Relaxed structures from a DFT study of Ga on Zr's site next to interstitial F in ZrO2 (P21/c)

They can include metastable forms and reference structures, such as a clean host or a free molecule. Learned potentials proposed many of the starting structures, and made any amorphous part.

A periodic cell (FGaO96Zr47), relaxed in HSE06:
145
Lattice="-4.2653 -10.3944 -5.2491 4.2653 -10.3944 5.2491 -11.1837 5.1972 5.2491" pbc="T T T"
Zr -3.354 -10.199 -3.733
O -4.923 -9.064 -2.755
O -4.49 -11.721 -2.452
O -4.47 -6.53 -2.494
O -7.729 -9.449 -1.863
O -2.565 -4.259 -1.875
O -2.607 -14.7 -1.844
O -2.59 -9.49 -1.841
Zr -6.046 -10.605 -1.501
Zr -6.026 -5.394 -1.529
Zr -3.81 -13.221 -1.089
Zr -8.942 -8.001 -1.11
Zr -3.798 -8.018 -1.102
O -2.101 -17.34 -0.8
O -2.106 -12.1 -0.781
O -12.444 -6.87 -0.781
O -7.255 -6.853 -0.776
O -2.101 -6.885 -0.774
O -7.262 -12.052 -0.736
O -0.229 -19.642 -0.171
O -0.267 -14.375 -0.13
O -5.378 -14.335 -0.115
O -0.198 -9.161 -0.131
O -10.519 -9.108 -0.134
O -5.368 -9.11 -0.116
O -0.231 -3.952 -0.122
O -10.529 -3.922 -0.131
O -5.336 -3.904 -0.148
O -4.928 -11.658 0.147
O -10.087 -6.454 0.105
O -4.914 -6.45 0.126
O -8.171 -3.523 0.734
O -3.045 -13.911 0.78
O -8.176 -8.696 0.755
O -3.023 -8.708 0.774
O -13.362 -3.507 0.766
O -3.008 -3.509 0.752
Zr -1.344 -17.998 1.103
Zr -6.495 -12.77 1.12
Zr -1.373 -12.771 1.128
Zr -11.654 -7.573 1.072
Zr -1.325 -7.588 1.1
Zr -6.493 -7.547 1.104
Zr -11.657 -2.379 1.086
Zr -6.483 -2.373 1.082
Zr -1.327 -2.359 1.145
Zr -4.248 -15.389 1.518
Zr 0.904 -15.39 1.519
Zr -9.395 -10.158 1.51
Zr -4.263 -10.155 1.533
Zr 0.939 -10.208 1.484
Zr -9.402 -4.962 1.504
Zr -4.213 -4.964 1.504
Zr 0.9 -4.979 1.517
Zr -4.244 0.208 1.528
O -2.541 -16.524 1.833
O -2.589 -11.305 1.842
O -12.828 -6.102 1.849
O -2.53 -6.112 1.84
O -7.703 -0.909 1.84
O -7.713 -11.293 1.861
O -7.708 -6.098 1.854
O -2.577 -0.938 1.922
O -5.813 -14.263 2.503
O -0.641 -14.259 2.482
O -11.008 -9.068 2.492
O -0.588 -9.102 2.461
O -5.83 -9.039 2.517
O -10.969 -3.863 2.493
O -5.801 -3.86 2.483
O -0.655 -3.881 2.515
O -5.808 1.336 2.483
O -5.368 -16.918 2.731
O -0.207 -6.57 2.747
O -10.518 -1.317 2.749
O -5.369 -1.328 2.747
O -10.509 -11.668 2.756
O -5.386 -11.713 2.763
O -0.294 -11.723 2.762
O -10.505 -6.543 2.751
O -5.359 -6.503 2.757
O 1.783 -9.591 3.304
O -8.592 -4.198 3.311
O -8.623 -14.685 3.398
O -3.464 -14.671 3.379
O -3.476 -9.453 3.385
O -8.623 -9.405 3.36
O -3.453 -4.268 3.383
O -8.642 0.935 3.4
Zr -6.943 -15.815 3.71
Zr -12.116 -10.657 3.717
Zr -6.956 -10.606 3.734
Zr -1.804 -10.614 3.726
Zr -12.087 -5.425 3.722
Zr -1.761 -5.433 3.724
Zr -6.897 -5.304 3.694
Zr -12.083 -0.228 3.734
Zr -6.947 -0.199 3.716
Zr -9.868 -13.239 4.118
Zr -4.693 -13.215 4.139
Zr 0.537 -13.155 4.135
Zr -9.988 -8.102 4.117
Zr 0.516 -8.098 4.104
Zr -9.831 -2.806 4.139
Zr -4.653 -2.799 4.144
Zr -4.705 -7.992 4.157
Zr -9.903 2.433 4.174
O -8.15 -6.932 4.409
O -8.168 -12.07 4.464
O -3.008 -12.067 4.473
O -2.999 -6.87 4.474
O -8.145 -1.671 4.46
O 2.189 -11.988 4.597
O -1.09 -9.128 5.092
O -6.207 -3.892 5.095
O -6.291 -9.106 5.154
O -8.246 -5.818 5.321
O -10.973 -11.71 5.378
O -0.66 -11.655 5.379
O -5.821 -11.648 5.374
O -10.969 -6.517 5.373
O -5.787 -6.509 5.412
O -0.638 -6.483 5.359
O -10.953 -1.281 5.372
O -5.801 -1.239 5.366
O -10.872 3.832 5.5
O -9.057 -8.783 5.926
O 1.26 -8.769 5.975
O -3.906 -8.729 6.002
O -9.067 -3.5 6.029
O -3.908 -3.519 6.028
O -9.069 1.674 6.009
Zr -2.225 -7.572 6.333
Zr -7.356 -2.353 6.344
Zr -7.38 -7.615 6.372
Zr -5.12 -10.167 6.783
Zr -5.17 -4.956 6.783
O -8.587 -11.314 7.106
O -3.479 -6.146 7.117
O -8.596 -0.917 7.093
F -9.056 -6.715 7.376
O -6.623 -3.748 7.683
O -6.684 -9.004 7.758
O -6.57 -6.386 8.049
Ga -7.893 -5.402 9.167

A periodic cell (FGaO96Zr47, charge -2), relaxed in HSE06:
145
Lattice="-4.2653 -10.3944 -5.2491 4.2653 -10.3944 5.2491 -11.1837 5.1972 5.2491" pbc="T T T"
Zr -3.351 -10.201 -3.706
O -4.929 -9.067 -2.742
O -4.476 -6.542 -2.485
O -4.494 -11.725 -2.426
O -2.605 -14.696 -1.829
O -7.742 -9.455 -1.834
O -2.595 -9.509 -1.816
O -2.605 -4.314 -1.846
Zr -6.06 -10.617 -1.476
Zr -6.015 -5.394 -1.514
Zr -3.803 -13.223 -1.069
Zr -8.944 -7.995 -1.096
Zr -3.794 -8.024 -1.082
O -2.075 -17.353 -0.833
O -7.269 -12.094 -0.759
O -2.096 -12.095 -0.774
O -12.442 -6.879 -0.791
O -7.248 -6.864 -0.764
O -2.085 -6.918 -0.784
O -5.34 -3.902 -0.152
O -0.226 -19.635 -0.146
O -0.245 -14.37 -0.14
O -5.37 -14.348 -0.11
O -0.188 -9.179 -0.132
O -10.523 -9.116 -0.147
O -5.374 -9.117 -0.098
O -10.528 -3.936 -0.13
O -0.248 -3.935 -0.117
O -10.087 -6.454 0.104
O -4.919 -6.451 0.149
O -4.939 -11.669 0.155
O -3.037 -13.906 0.799
O -8.209 -8.662 0.809
O -3.028 -8.705 0.794
O -13.37 -3.509 0.783
O -8.202 -3.477 0.796
O -3.024 -3.502 0.771
Zr -1.343 -18.006 1.099
Zr -6.513 -12.8 1.108
Zr -1.333 -12.76 1.116
Zr -11.656 -7.576 1.072
Zr -1.297 -7.621 1.12
Zr -11.658 -2.385 1.089
Zr -6.474 -2.373 1.094
Zr -6.512 -7.525 1.152
Zr -1.339 -2.363 1.178
Zr -4.242 -15.392 1.523
Zr 0.891 -15.395 1.503
Zr -9.401 -10.195 1.498
Zr -4.268 -10.163 1.541
Zr -9.411 -4.965 1.519
Zr -4.243 -4.961 1.535
Zr 0.904 -4.969 1.517
Zr -4.251 0.207 1.531
O -2.537 -16.527 1.829
O -7.686 -11.301 1.812
O -2.591 -11.302 1.827
O -2.524 -6.123 1.843
O -7.696 -6.023 1.836
O -7.694 -0.877 1.82
O -12.822 -6.1 1.855
O -2.576 -0.922 1.94
O -5.813 -14.274 2.504
O -0.646 -14.268 2.469
O -5.848 -9.055 2.519
O -0.593 -9.083 2.501
O -10.982 -9.046 2.473
O -0.651 -3.882 2.531
O -10.989 -3.846 2.489
O -5.804 -3.844 2.494
O -5.805 1.342 2.483
O -5.364 -16.922 2.733
O -10.518 -11.68 2.749
O -0.181 -6.56 2.744
O -10.495 -6.528 2.728
O -10.524 -1.301 2.748
O -5.367 -1.319 2.745
O -5.381 -11.734 2.767
O -0.32 -11.731 2.758
O -5.386 -6.508 2.791
O 1.813 -9.648 3.313
O -8.64 -14.703 3.411
O -3.475 -14.696 3.408
O -8.707 -9.634 3.38
O -3.496 -9.467 3.395
O -8.703 -4.304 3.445
O -3.449 -4.283 3.395
O -8.659 0.935 3.411
Zr -6.951 -15.818 3.706
Zr -12.09 -10.625 3.718
Zr -6.952 -10.623 3.734
Zr -1.788 -10.602 3.705
Zr -1.761 -5.451 3.718
Zr -12.056 -5.431 3.737
Zr -12.096 -0.214 3.73
Zr -6.957 -0.198 3.699
Zr -7.076 -5.456 3.872
Zr -9.868 -13.239 4.123
Zr 0.573 -13.13 4.113
Zr -9.847 -8.083 4.076
Zr 0.524 -8.119 4.079
Zr -4.7 -2.843 4.138
Zr -4.687 -13.209 4.155
Zr -4.734 -7.999 4.163
O -7.987 -7.249 4.175
Zr -9.863 -2.772 4.153
Zr -9.93 2.441 4.157
O -8.139 -12.132 4.445
O -8.127 -1.702 4.413
O -2.993 -12.086 4.461
O -2.994 -6.888 4.468
O 2.187 -11.967 4.664
O -6.263 -9.155 5.149
O -1.084 -9.13 5.104
O -6.241 -3.916 5.111
O -10.966 -11.715 5.381
O -5.82 -11.667 5.382
O -0.647 -11.648 5.378
O -10.916 -6.535 5.35
O -5.771 -6.525 5.445
O -0.63 -6.486 5.356
O -5.811 -1.26 5.354
O -10.973 -1.247 5.364
O -10.879 3.839 5.53
O -9.048 -8.839 5.898
O -8.189 -5.597 5.921
O 1.264 -8.771 5.972
O -3.907 -8.716 6.016
O -3.935 -3.539 6.032
O -9.089 1.701 6.018
O -9.201 -3.264 6.102
Zr -2.231 -7.569 6.329
Zr -7.5 -7.533 6.298
Zr -7.378 -2.357 6.346
Zr -9.998 -5.075 6.676
Zr -5.152 -10.14 6.781
Zr -5.225 -4.972 6.799
O -8.59 -11.315 7.094
O -3.478 -6.135 7.11
O -8.548 -0.826 7.056
F -9.19 -7.031 7.546
O -6.628 -3.724 7.706
O -6.706 -8.984 7.754
O -6.563 -6.379 8.112
Ga -7.86 -5.417 9.211

A periodic cell (FGaO96Zr47), relaxed in DD-r2SCAN (20.6% exact exchange):
145
Lattice="-4.2734 -10.3983 -5.2344 4.2734 -10.3983 5.2344 -11.1317 5.1992 5.2344" pbc="T T T"
Zr -3.362 -10.209 -3.718
O -4.928 -9.068 -2.738
O -4.462 -6.536 -2.487
O -4.48 -11.728 -2.447
O -2.574 -4.273 -1.855
O -2.625 -14.73 -1.816
O -7.728 -9.47 -1.84
O -2.606 -9.515 -1.814
Zr -6.036 -10.607 -1.492
Zr -6.014 -5.391 -1.521
Zr -3.807 -13.224 -1.082
Zr -8.924 -8.001 -1.104
Zr -3.794 -8.018 -1.094
O -2.081 -17.371 -0.814
O -2.088 -12.129 -0.794
O -12.4 -6.894 -0.791
O -7.228 -6.871 -0.783
O -2.085 -6.909 -0.783
O -7.234 -12.078 -0.744
O -0.24 -19.655 -0.161
O -0.277 -14.383 -0.12
O -5.373 -14.346 -0.105
O -0.204 -9.171 -0.121
O -10.499 -9.116 -0.125
O -5.361 -9.117 -0.106
O -0.239 -3.955 -0.112
O -10.51 -3.928 -0.122
O -5.326 -3.907 -0.141
O -4.908 -11.664 0.145
O -10.053 -6.458 0.103
O -4.895 -6.453 0.125
O -8.157 -3.515 0.748
O -3.051 -13.899 0.798
O -8.163 -8.687 0.766
O -3.027 -8.695 0.793
O -13.338 -3.491 0.784
O -3.009 -3.495 0.766
Zr -1.335 -18.014 1.102
Zr -6.474 -12.784 1.121
Zr -1.367 -12.783 1.129
Zr -11.618 -7.583 1.074
Zr -6.471 -7.557 1.105
Zr -1.315 -7.602 1.102
Zr -11.621 -2.388 1.087
Zr -6.459 -2.383 1.08
Zr -1.318 -2.364 1.146
Zr -4.232 -15.404 1.515
Zr 0.904 -15.405 1.518
Zr -9.365 -10.168 1.507
Zr -4.249 -10.167 1.531
Zr 0.949 -10.227 1.486
Zr -9.374 -4.973 1.504
Zr -4.196 -4.971 1.503
Zr 0.899 -4.989 1.516
Zr -4.229 0.2 1.527
O -2.514 -16.517 1.813
O -7.673 -11.283 1.845
O -2.563 -11.292 1.822
O -12.772 -6.086 1.83
O -7.675 -6.097 1.849
O -2.503 -6.099 1.823
O -7.662 -0.896 1.823
O -2.553 -0.926 1.911
O -5.796 -14.271 2.505
O -0.635 -14.264 2.483
O -10.977 -9.074 2.494
O -0.579 -9.11 2.465
O -5.812 -9.042 2.518
O -10.938 -3.866 2.495
O -5.783 -3.863 2.485
O -0.651 -3.882 2.518
O -5.79 1.335 2.484
O -5.34 -16.928 2.719
O -10.462 -11.678 2.747
O -0.19 -6.578 2.737
O -10.462 -6.55 2.741
O -10.472 -1.322 2.739
O -5.339 -1.334 2.737
O -5.356 -11.721 2.753
O -0.283 -11.728 2.754
O -5.331 -6.507 2.751
O 1.791 -9.616 3.305
O -8.568 -4.219 3.318
O -8.604 -14.711 3.41
O -3.455 -14.697 3.386
O -3.47 -9.476 3.395
O -8.591 -9.413 3.359
O -3.444 -4.287 3.391
O -8.62 0.914 3.41
Zr -6.911 -15.819 3.703
Zr -12.068 -10.658 3.71
Zr -6.923 -10.606 3.726
Zr -1.786 -10.614 3.719
Zr -12.039 -5.424 3.717
Zr -1.742 -5.433 3.717
Zr -6.867 -5.306 3.694
Zr -12.034 -0.225 3.727
Zr -6.914 -0.199 3.709
Zr -9.83 -13.241 4.112
Zr -4.668 -13.218 4.131
Zr 0.558 -13.149 4.123
Zr -9.949 -8.103 4.111
Zr 0.529 -8.101 4.094
Zr -4.679 -7.993 4.149
Zr -9.79 -2.806 4.132
Zr -4.628 -2.798 4.137
Zr -9.861 2.436 4.164
O -8.119 -12.09 4.441
O -2.971 -12.092 4.447
O -8.128 -6.92 4.415
O -8.094 -1.692 4.437
O -2.964 -6.891 4.451
O 2.212 -11.994 4.585
O -6.263 -9.112 5.147
O -1.077 -9.135 5.087
O -6.18 -3.897 5.092
O -0.606 -6.49 5.34
O -8.212 -5.81 5.339
O -5.759 -1.242 5.349
O -10.917 -11.714 5.361
O -5.779 -11.654 5.357
O -0.632 -11.659 5.361
O -10.912 -6.524 5.36
O -5.756 -6.512 5.398
O -10.896 -1.282 5.356
O -10.816 3.838 5.478
O -9.015 -8.79 5.914
O 1.267 -8.762 5.972
O -3.887 -8.717 6.004
O -9.031 -3.49 6.028
O -3.891 -3.508 6.033
O -9.036 1.69 6.013
Zr -2.194 -7.582 6.318
Zr -7.312 -2.362 6.331
Zr -7.344 -7.625 6.365
Zr -5.082 -10.179 6.766
Zr -5.139 -4.967 6.773
O -8.524 -11.305 7.079
O -3.437 -6.136 7.086
O -8.532 -0.9 7.06
F -9.021 -6.753 7.374
O -6.643 -9.01 7.746
O -6.593 -3.755 7.677
O -6.528 -6.388 8.028
Ga -7.831 -5.401 9.149

A periodic cell (FGaO96Zr47, charge -2), relaxed in DD-r2SCAN (20.6% exact exchange):
145
Lattice="-4.2734 -10.3983 -5.2344 4.2734 -10.3983 5.2344 -11.1317 5.1992 5.2344" pbc="T T T"
Zr -3.359 -10.209 -3.696
O -4.934 -9.068 -2.727
O -4.465 -6.544 -2.487
O -4.483 -11.73 -2.427
O -2.62 -14.726 -1.807
O -7.744 -9.481 -1.809
O -2.611 -9.533 -1.793
O -2.613 -4.324 -1.831
Zr -6.049 -10.617 -1.471
Zr -6.002 -5.39 -1.511
Zr -3.799 -13.224 -1.068
Zr -8.926 -7.994 -1.094
Zr -3.791 -8.021 -1.08
O -2.055 -17.379 -0.849
O -7.237 -12.121 -0.773
O -2.08 -12.122 -0.794
O -12.396 -6.906 -0.809
O -7.217 -6.887 -0.781
O -2.069 -6.938 -0.802
O -0.236 -19.647 -0.14
O -5.364 -14.358 -0.105
O -0.251 -14.375 -0.137
O -0.198 -9.185 -0.125
O -10.502 -9.124 -0.143
O -5.369 -9.121 -0.092
O -10.508 -3.94 -0.125
O -5.331 -3.904 -0.146
O -0.255 -3.936 -0.113
O -4.918 -11.673 0.147
O -10.053 -6.455 0.095
O -4.898 -6.452 0.14
O -3.041 -13.892 0.811
O -3.032 -8.688 0.808
O -8.201 -8.644 0.825
O -13.347 -3.487 0.799
O -8.192 -3.459 0.807
O -3.024 -3.484 0.779
Zr -1.332 -18.018 1.094
Zr -6.491 -12.811 1.105
Zr -1.324 -12.77 1.109
Zr -11.618 -7.585 1.068
Zr -1.289 -7.629 1.113
Zr -6.49 -7.535 1.148
Zr -11.622 -2.391 1.084
Zr -6.45 -2.383 1.088
Zr -1.328 -2.365 1.173
Zr -4.225 -15.404 1.516
Zr 0.893 -15.402 1.496
Zr -9.372 -10.206 1.49
Zr -4.253 -10.173 1.535
Zr -9.38 -4.973 1.511
Zr -4.227 -4.967 1.528
Zr 0.905 -4.977 1.511
Zr -4.235 0.201 1.526
O -2.508 -16.515 1.806
O -7.641 -11.281 1.785
O -2.564 -11.288 1.801
O -12.764 -6.08 1.829
O -2.497 -6.105 1.818
O -7.653 -6.006 1.81
O -7.652 -0.862 1.798
O -2.549 -0.905 1.923
O -5.795 -14.279 2.501
O -0.638 -14.267 2.466
O -10.949 -9.051 2.47
O -5.829 -9.058 2.517
O -0.587 -9.086 2.499
O -5.792 -3.852 2.496
O -0.645 -3.881 2.528
O -10.957 -3.848 2.487
O -5.787 1.342 2.481
O -5.333 -16.932 2.717
O -10.472 -11.693 2.731
O -0.301 -11.726 2.738
O -0.164 -6.564 2.728
O -10.45 -6.533 2.711
O -10.478 -1.307 2.733
O -5.335 -1.327 2.73
O -5.35 -11.74 2.752
O -5.352 -6.512 2.775
O 1.817 -9.665 3.314
O -8.623 -14.732 3.421
O -3.466 -14.721 3.413
O -8.685 -9.656 3.383
O -3.487 -9.491 3.4
O -8.68 -4.325 3.445
O -3.44 -4.302 3.398
O -8.638 0.91 3.419
Zr -6.917 -15.82 3.693
Zr -12.039 -10.623 3.704
Zr -6.919 -10.621 3.722
Zr -1.768 -10.601 3.693
Zr -12.008 -5.428 3.724
Zr -1.741 -5.449 3.705
Zr -12.045 -0.208 3.716
Zr -6.924 -0.199 3.689
Zr -7.036 -5.451 3.855
Zr -9.829 -13.24 4.111
Zr -4.661 -13.21 4.141
Zr 0.597 -13.12 4.096
Zr -9.799 -8.08 4.06
Zr 0.538 -8.115 4.067
O -7.935 -7.257 4.144
Zr -9.822 -2.774 4.14
Zr -4.674 -2.84 4.128
Zr -9.887 2.445 4.143
Zr -4.707 -7.999 4.15
O -8.085 -12.158 4.411
O -2.954 -12.11 4.431
O -2.955 -6.91 4.438
O -8.075 -1.729 4.384
O 2.214 -11.97 4.644
O -6.233 -9.159 5.14
O -1.069 -9.135 5.094
O -6.21 -3.921 5.106
O -10.858 -6.539 5.329
O -0.597 -6.491 5.332
O -5.771 -1.262 5.332
O -10.915 -1.246 5.341
O -10.908 -11.716 5.357
O -5.778 -11.67 5.359
O -0.617 -11.652 5.353
O -5.73 -6.526 5.424
O -10.819 3.845 5.504
O -9.005 -8.831 5.882
O -8.146 -5.608 5.907
O 1.271 -8.757 5.969
O -3.886 -8.704 6.015
O -3.918 -3.522 6.036
O -9.055 1.72 6.02
O -9.164 -3.264 6.099
Zr -2.198 -7.579 6.309
Zr -7.453 -7.542 6.281
Zr -7.338 -2.371 6.329
Zr -9.954 -5.087 6.666
Zr -5.112 -10.152 6.76
Zr -5.192 -4.982 6.785
O -8.483 -0.81 7.017
O -8.524 -11.299 7.055
O -3.431 -6.121 7.073
F -9.14 -7.048 7.534
O -6.664 -8.988 7.736
O -6.6 -3.735 7.698
O -6.516 -6.383 8.084
Ga -7.799 -5.41 9.181

A periodic cell (FGaO96Zr47), relaxed in r2SCAN:
145
Lattice="-4.2817 -10.4501 -5.2588 4.2817 -10.4501 5.2588 -11.1779 5.2251 5.2588" pbc="T T T"
Zr -3.371 -10.254 -3.737
O -4.945 -9.113 -2.751
O -4.488 -11.787 -2.458
O -4.471 -6.57 -2.498
O -2.581 -4.299 -1.858
O -2.632 -14.808 -1.82
O -2.613 -9.566 -1.817
O -7.754 -9.523 -1.842
Zr -6.052 -10.664 -1.497
Zr -6.031 -5.423 -1.525
Zr -3.822 -13.295 -1.089
Zr -3.808 -8.063 -1.101
Zr -8.956 -8.046 -1.112
O -2.088 -17.46 -0.821
O -2.096 -12.193 -0.803
O -7.257 -12.142 -0.753
O -12.443 -6.933 -0.8
O -7.251 -6.91 -0.793
O -2.09 -6.947 -0.792
O -0.241 -19.75 -0.161
O -0.283 -14.457 -0.122
O -5.396 -14.419 -0.107
O -10.539 -9.162 -0.127
O -5.384 -9.163 -0.108
O -0.206 -9.218 -0.123
O -0.243 -3.976 -0.114
O -10.551 -3.948 -0.124
O -5.348 -3.928 -0.143
O -4.922 -11.721 0.146
O -10.086 -6.489 0.105
O -4.909 -6.484 0.127
O -3.065 -13.965 0.807
O -8.195 -8.725 0.775
O -3.04 -8.734 0.802
O -13.386 -3.504 0.793
O -8.187 -3.528 0.755
O -3.022 -3.508 0.777
Zr -1.339 -18.098 1.11
Zr -6.497 -12.843 1.129
Zr -1.373 -12.842 1.137
Zr -11.659 -7.616 1.081
Zr -6.494 -7.589 1.112
Zr -1.32 -7.635 1.109
Zr -11.661 -2.394 1.095
Zr -6.482 -2.39 1.088
Zr -1.323 -2.37 1.154
Zr -4.252 -15.476 1.521
Zr 0.903 -15.476 1.523
Zr 0.947 -10.275 1.491
Zr -9.402 -10.213 1.512
Zr -4.269 -10.212 1.536
Zr -9.412 -4.992 1.508
Zr -4.215 -4.991 1.508
Zr 0.898 -5.009 1.522
Zr -4.249 0.205 1.533
O -2.525 -16.595 1.817
O -7.703 -11.334 1.848
O -2.575 -11.344 1.826
O -12.819 -6.112 1.833
O -2.513 -6.126 1.826
O -7.692 -0.898 1.827
O -7.704 -6.122 1.85
O -2.563 -0.925 1.915
O -5.823 -14.341 2.516
O -0.644 -14.334 2.494
O -0.589 -9.156 2.473
O -11.024 -9.12 2.503
O -5.84 -9.086 2.528
O -10.983 -3.885 2.505
O -5.81 -3.882 2.495
O -0.66 -3.901 2.528
O -5.817 1.343 2.495
O -5.358 -17.013 2.734
O -5.375 -11.78 2.767
O -0.286 -11.788 2.769
O -10.499 -11.738 2.76
O -10.499 -6.583 2.755
O -0.191 -6.613 2.752
O -5.35 -6.541 2.764
O -10.51 -1.33 2.753
O -5.359 -1.341 2.752
O 1.789 -9.665 3.326
O -8.601 -4.237 3.333
O -8.639 -14.787 3.43
O -3.472 -14.774 3.407
O -8.627 -9.462 3.381
O -3.489 -9.528 3.416
O -3.461 -4.314 3.413
O -8.656 0.916 3.432
Zr -6.938 -15.902 3.723
Zr -12.114 -10.718 3.73
Zr -6.95 -10.663 3.746
Zr -1.796 -10.672 3.739
Zr -12.085 -5.457 3.736
Zr -1.75 -5.465 3.736
Zr -6.894 -5.335 3.711
Zr -12.079 -0.232 3.747
Zr -6.942 -0.205 3.73
Zr -9.871 -13.311 4.129
Zr -4.691 -13.289 4.147
Zr 0.552 -13.221 4.141
Zr -9.994 -8.147 4.129
Zr 0.525 -8.147 4.112
Zr -9.833 -2.825 4.148
Zr -4.703 -8.037 4.166
Zr -4.651 -2.817 4.154
Zr -9.904 2.443 4.181
O -8.155 -6.969 4.423
O -8.153 -12.152 4.457
O -2.987 -12.156 4.463
O -2.979 -6.93 4.465
O -8.129 -1.703 4.455
O 2.211 -12.059 4.604
O -1.09 -9.181 5.109
O -6.21 -3.916 5.115
O -6.294 -9.158 5.169
O -10.959 -11.771 5.387
O -5.803 -11.711 5.383
O -0.639 -11.717 5.389
O -10.958 -6.557 5.386
O -5.777 -6.543 5.424
O -0.613 -6.521 5.366
O -8.25 -5.832 5.358
O -10.937 -1.289 5.383
O -5.783 -1.247 5.376
O -10.861 3.861 5.501
O -9.057 -8.83 5.947
O -3.908 -8.757 6.038
O 1.263 -8.801 6.007
O -9.077 1.702 6.047
O -9.064 -3.514 6.058
O -3.913 -3.52 6.067
Zr -2.207 -7.615 6.349
Zr -7.375 -7.658 6.392
Zr -7.342 -2.37 6.362
Zr -5.111 -10.224 6.796
Zr -5.166 -4.989 6.802
O -8.563 -11.358 7.107
O -3.455 -6.161 7.114
O -8.573 -0.905 7.089
F -9.058 -6.779 7.407
O -6.632 -3.777 7.714
O -6.68 -9.055 7.78
O -6.554 -6.422 8.064
Ga -7.868 -5.432 9.191

A periodic cell (FGaO96Zr47, charge -2), relaxed in r2SCAN:
145
Lattice="-4.2817 -10.4501 -5.2588 4.2817 -10.4501 5.2588 -11.1779 5.2251 5.2588" pbc="T T T"
Zr -3.367 -10.254 -3.715
O -4.951 -9.112 -2.74
O -4.475 -6.577 -2.497
O -4.492 -11.79 -2.439
O -2.628 -14.804 -1.811
O -2.617 -9.584 -1.796
O -7.77 -9.532 -1.812
O -2.62 -4.348 -1.835
Zr -6.066 -10.675 -1.476
Zr -6.019 -5.421 -1.516
Zr -3.813 -13.295 -1.075
Zr -3.804 -8.065 -1.087
Zr -8.958 -8.038 -1.102
O -2.062 -17.468 -0.857
O -7.261 -12.185 -0.782
O -2.087 -12.186 -0.803
O -2.074 -6.977 -0.81
O -12.438 -6.944 -0.818
O -7.241 -6.924 -0.789
O -0.238 -19.741 -0.14
O -5.387 -14.43 -0.107
O -0.256 -14.448 -0.138
O -10.543 -9.17 -0.145
O -5.391 -9.167 -0.094
O -0.2 -9.234 -0.125
O -10.548 -3.96 -0.127
O -0.259 -3.956 -0.114
O -5.352 -3.924 -0.149
O -4.932 -11.731 0.149
O -10.085 -6.486 0.097
O -4.913 -6.484 0.142
O -3.054 -13.958 0.82
O -8.231 -8.684 0.832
O -3.044 -8.727 0.817
O -13.395 -3.501 0.808
O -8.222 -3.474 0.815
O -3.036 -3.499 0.79
Zr -1.336 -18.103 1.101
Zr -6.513 -12.87 1.112
Zr -1.33 -12.829 1.116
Zr -1.292 -7.663 1.122
Zr -11.659 -7.618 1.075
Zr -11.661 -2.398 1.092
Zr -6.474 -2.391 1.095
Zr -6.513 -7.568 1.155
Zr -1.332 -2.372 1.181
Zr -4.244 -15.476 1.521
Zr 0.892 -15.475 1.501
Zr -9.408 -10.251 1.494
Zr -4.272 -10.219 1.539
Zr -9.418 -4.993 1.516
Zr -4.245 -4.988 1.533
Zr 0.904 -4.997 1.516
Zr -4.255 0.206 1.531
O -2.519 -16.593 1.809
O -7.67 -11.334 1.788
O -2.575 -11.34 1.804
O -12.812 -6.106 1.832
O -2.507 -6.134 1.822
O -7.683 -6.034 1.814
O -7.681 -0.863 1.802
O -2.56 -0.905 1.927
O -5.822 -14.35 2.512
O -0.646 -14.336 2.477
O -10.995 -9.096 2.48
O -5.856 -9.102 2.527
O -0.597 -9.131 2.51
O -11.002 -3.866 2.499
O -5.82 -3.872 2.506
O -0.655 -3.901 2.539
O -5.814 1.349 2.491
O -5.352 -17.017 2.731
O -10.509 -11.752 2.745
O -10.488 -6.566 2.725
O -0.164 -6.598 2.743
O -10.515 -1.315 2.747
O -5.354 -1.335 2.744
O -5.37 -11.8 2.765
O -0.304 -11.785 2.753
O -5.373 -6.545 2.789
O 1.815 -9.715 3.334
O -8.658 -14.809 3.441
O -3.482 -14.797 3.433
O -8.718 -9.706 3.401
O -3.506 -9.542 3.421
O -3.458 -4.329 3.42
O -8.673 0.911 3.441
O -8.714 -4.347 3.462
Zr -6.945 -15.903 3.713
Zr -12.085 -10.682 3.724
Zr -6.946 -10.679 3.741
Zr -1.778 -10.657 3.714
Zr -12.054 -5.46 3.745
Zr -1.75 -5.481 3.725
Zr -12.091 -0.214 3.736
Zr -6.952 -0.204 3.709
Zr -7.064 -5.48 3.871
Zr -9.87 -13.309 4.129
Zr 0.59 -13.192 4.114
Zr 0.534 -8.161 4.084
Zr -9.844 -8.124 4.077
Zr -4.697 -2.859 4.145
Zr -4.684 -13.28 4.158
Zr -4.731 -8.043 4.167
O -7.974 -7.29 4.161
Zr -9.864 -2.792 4.158
Zr -9.929 2.453 4.159
O -8.118 -12.221 4.427
O -2.971 -12.174 4.446
O -8.109 -1.741 4.4
O -2.971 -6.948 4.453
O 2.212 -12.035 4.664
O -1.082 -9.181 5.118
O -6.241 -3.94 5.128
O -6.266 -9.204 5.162
O -10.95 -11.773 5.383
O -5.801 -11.726 5.385
O -0.625 -11.709 5.38
O -10.902 -6.573 5.355
O -5.754 -6.558 5.449
O -0.603 -6.522 5.358
O -10.957 -1.251 5.368
O -5.794 -1.267 5.357
O -10.866 3.87 5.525
O -9.044 -8.877 5.911
O -8.181 -5.632 5.933
O 1.268 -8.798 6.002
O -3.908 -8.743 6.048
O -3.94 -3.535 6.069
O -9.202 -3.279 6.129
O -9.097 1.735 6.054
Zr -7.486 -7.577 6.309
Zr -2.213 -7.612 6.34
Zr -7.369 -2.377 6.36
Zr -9.995 -5.111 6.694
Zr -5.141 -10.199 6.79
Zr -5.221 -5.004 6.813
O -8.522 -0.81 7.045
O -8.563 -11.353 7.084
O -3.451 -6.147 7.1
F -9.18 -7.082 7.567
O -6.639 -3.756 7.733
O -6.7 -9.032 7.77
O -6.545 -6.417 8.119
Ga -7.835 -5.443 9.227
